First-principles data

LDA run on Ag4Pt (R-3m), Au-on-Ag substitution (next to 12 Ag), site fraction 1/28 finished: electronic density of states near the Fermi level (within about 0.4 eV) = 0.334 states/eV per atom
PET-MAD-S 1.6+D3(BJ) (machine-learned potential) run on NbTeI3 (P2/c) finished: mean atomic volume = 35.5 Å3/atom
vdW-DF-cx run on Zn3AsPO8 (P1) (remark: doubtful: it includes the strain energy of another functional's geometry) finished: E_form = -1.78 eV atom⁻¹
LDA run on HfMg2O4(100) surface (C2/m), 15.8 Å slab finished: ionization energy = 6.60 eV
HSE06 run on ordered Cd0.6Zn0.4S(100) surface (Imm2), 5.9 Å slab finished: theoretical direct band gap = 2.945 eV
r2SCAN run on Zn4HgSTe4(100) surface (Imm2), 6.4 Å slab finished: ionization energy = 5.59 eV
TASK run on Ni3CaSb2(100) surface (C2/m), 7.1 Å slab finished: electronic density of states near the Fermi level (within about 0.2 eV) = 0.776 states/eV per atom
DD-RSH-CAM run on MgHOF (Pnma) finished: theoretical largest gap near E_F = 10.14 eV, theoretical HOMO-LUMO gap = 10.14 eV
HSE06 run on PtPd8 (I4/mmm) finished: electronic density of states near the Fermi level (within about 0.2 eV) = 1.374 states/eV per atom
rVV10 run on TaMo2VS8 (P-6m2), neutral S vacancy (site 1 of 4), supercell of 36 atoms finished: mean outward NN displacement Δr around the defect = 0.034 Å, maximum host-atom displacement = 0.048 Å
rVV10 run on Sn3TiS3Se5 (Pm), 2D sheet, number of layers: 2 (remark: doubtful: the gap is so narrow that the bands may be inverted) finished: electron band mass = 0.54 mₑ
MACE-MPA-0 (machine-learned potential) run on AlGaB2N4 (P3m1) finished: polycrystalline shear modulus in the Voigt-Reuss-Hill approximation = 129.2 GPa, Hill Young's modulus E_H = 329.9 GPa, elastic stiffness constant C11 = 421.2 GPa, elastic stiffness constant C12 = 155.9 GPa, elastic stiffness constant C13 = 110.3 GPa, elastic stiffness constant C33 = 644.2 GPa